Computed values

Task: estimate the r2SCAN+D3(BJ) result for monoclinic ReVSe$_4$ in Cm (P = 4 GPa).
Answer: lattice parameter a 12.42 angstrom, cell length b 3.214 angstrom, c-axis lattice parameter 5.765 angstrom, density 8.180 g/cm^3 and mean nearest-neighbour distance 2.464 angstrom

Task: estimate the r2SCAN meta-GGA result for Mg4WTe3O16 in C2 (-1% biaxial strain in the (001) plane).
Answer: theoretical band-gap energy 3.0 eV

Q: What does r2SCAN meta-GGA give for Cd2GeSiN4 in I-42m (+1.5% biaxial strain in the (001) plane)?
A: The hole effective mass (harmonic mean over directions) is 1.542 mₑ, the E(ε) − E(0) is 4.435 meV/atom and the ⟨σ$_∥$⟩ (tension positive) is 3.911 GPa.

Q: What does DD-RSH-CAM give for monoclinic Hf$_2$TeSH$_2$Br$_2$ in Pm?
A: The theoretical direct gap E$_g$,dir is 2.599 eV and the median optical transition energy E$_{med}$ is 6.148 eV.